trigonal SrMn₂F₆ (10-11) (space group No. 162), slab thickness = 14.0 Å; r2SCAN+rVV10; net moment 1.11 μB/atom
orthorhombic MnAlSi (010) (space group No. 62), slab thickness = 9.1 Å; LDA; net moment 0.28 μB/atom
Mn2Fe3Pd3Ni2 (space group P4mm), (110) surface, 7.6 Å film; HSE06 (remark: not the ground state); net moment 2.08 μB/atom
tetragonal Ir₄CoAl₅ (101) (space group No. 123), slab thickness = 11.6 Å; LDA; net moment 0.00 μB/atom
monoclinic MnAg₄Au₄Cu₂ (space group No. 8); HISS; net moment 0.42 μB/atom
tetragonal ScCr₂Ga₄ (101) (space group No. 139), slab thickness = 3.9 Å; PBEsol; net moment 0.00 μB/atom
NiGeO3 (space group R-3), (11-20) surface, 7.4 Å film; PBEsol; net moment 0.40 μB/atom
monoclinic VSnPtS₆ (space group No. 8), nanosheet, layer number N = 1; r2SCAN+D3(BJ); net moment 0.11 μB/atom
tetragonal Pt₃Ni₅ (space group No. 123); r²SCAN; net moment 0.61 μB/atom
orthorhombic NbFeGe (010) (space group No. 62), slab thickness = 7.6 Å; HSE12s; net moment 0.92 μB/atom
MnPt2Se6 (space group C2/m); r2SCAN+rVV10; net moment 0.33 μB/atom
rhombohedral InNiF₆ (space group No. 148); r²SCAN; net moment 0.38 μB/atom
Fe2PtPdNi2 (space group P4/mmm), (101) surface, 10.2 Å film; PBEsol; net moment 1.30 μB/atom
Nb₄W₃, slab cut parallel to the (0001) plane, slab thickness ca. 13 Å, Miller indices {111} in the underlying cubic lattice, V substitution at the outermost W positions; PBEsol; net moment 0.13 μB/atom
rhombohedral Pd₂NiAu (space group No. 166); PBEsol+SOC; net moment 0.31 μB/atom
Heusler NbCo₂Al; AM05; net moment 0.46 μB/atom; vs measured: saturation moment per atom = 0.338 μB (L2_1)
monoclinic Sc₂Mn₂Ga₂C (100) (space group No. 12), slab thickness = 13.0 Å; r²SCAN (remark: doubtful: the cells may be in different spin or electronic states, so their differences needn't come from the stated change); net moment 0.39 μB/atom
tetragonal FeIrPt₆ (100) (space group No. 139), slab thickness = 3.9 Å; PBEsol+SOC; net moment 0.47 μB/atom
rhombohedral Mn₂AuN (space group No. 166); PBEsol+SOC; net moment 1.13 μB/atom
Cs2UBr6 (space group Fm-3m); rMS-RPBEl; net moment 0.22 μB/atom
tetragonal BaWFeP₂ (100) (space group No. 119), slab thickness = 5.8 Å; r²SCAN; net moment 0.46 μB/atom
monoclinic Hf₂CoNi₆ (001) (space group No. 12), slab thickness = 11.9 Å; PBEsol; net moment 0.15 μB/atom
tetragonal FeCoNi₂Pt₄ (space group No. 139); rVV10; net moment 0.99 μB/atom
orthorhombic KSr₂RuO₅ (010) (space group No. 71), slab thickness = 9.1 Å; HISS (remark: not the ground state); net moment 0.33 μB/atom
CdI2-type VBr2 (space group P-3m1), sheet, 2 layers; LAK (remark: not the ground state); net moment 1.00 μB/atom
tetragonal Ba₃IrO₇ (100) (space group No. 127), slab thickness = 7.8 Å; PBEsol; net moment 0.09 μB/atom
orthorhombic HfZrVN₃ (010) (space group No. 44), slab thickness = 4.4 Å; r²SCAN; net moment 0.40 μB/atom
Rh₂Ni₃, slab cut parallel to the (001) plane, slab thickness ca. 13 Å, Miller indices {110} in the underlying cubic lattice, Cu substitution at the outermost Ni positions; r²SCAN; net moment 0.71 μB/atom
Mn3Ru2CoAs3 (space group Amm2); r2SCAN+rVV10; net moment 1.28 μB/atom
tetragonal Mn₄CoPd₂Ni (space group No. 139); BEEF-vdW; net moment 2.27 μB/atom
MnAl2Ge, (001) film, about 8 Å thick (on the ordered crystal's own axes), with In for the outermost Al; r²SCAN; net moment 0.79 μB/atom
Mn3B4 (space group Immm); HISS; net moment 1.25 μB/atom